With DD-r2SCAN, we obtain for In_Sn in tetragonal rutile SnO2 (in its lowest form at each charge) (remark: the supercell may bias an open shell's anisotropy; not checked against measurements) a dE_f/dε for biaxial strain in the (001) plane, tension positive, q = 0 of -92 meV/% and a formation energy change per unit tensile strain under [100] uniaxial stress, defect charge 0 of -18 meV/%.
With HSE06, we obtain for a nearest-neighbor V_O–Sn_Hf pair in monoclinic HfO2 (in its lowest form at each charge) (remark: the supercell may bias an open shell's anisotropy; not checked against measurements) a biaxial strain coefficient of the formation energy ((001) plane, tensile strain positive) in charge state -1, Fermi energy at the valence-band maximum of -101 meV/% and a strain sensitivity of the charged-state formation energy at the VBM, q = -1, uniaxial tensile stress along [100], signed per unit tensile strain of -58 meV/%.
Calculations on Cu on Ga's site in β-Ga2O3 [C2/m] (in its lowest form at each charge) with HSE06 (remark: the supercell may bias an open shell's anisotropy; not checked against measurements) yield a biaxial strain coefficient of the formation energy ((001) plane, tensile strain positive) in charge state +1, Fermi energy at the valence-band maximum of -65 meV/% and a strain sensitivity of the charged-state formation energy at the VBM, q = +1, uniaxial tensile stress along [100], signed per unit tensile strain of -36 meV/%.
Calculations on a nearest-neighbor C_Al–C_Al pair in sapphire (Al2O3) (in its lowest form at each charge) with r2SCAN (remark: the supercell may bias an open shell's anisotropy; not checked against measurements) yield a biaxial strain coefficient of the formation energy ((001) plane, tensile strain positive) in charge state +4, Fermi energy at the valence-band maximum of 346 meV/%, a lowest slope of formation energy vs. tensile strain among defect orientations, uniaxial stress along [100], charge +4, Fermi level at the valence band maximum of 100 meV/% and an upper limit over orientations of the formation energy vs. tensile strain slope, uniaxial stress along [100], charge +4, Fermi energy at the valence band edge of 144 meV/%.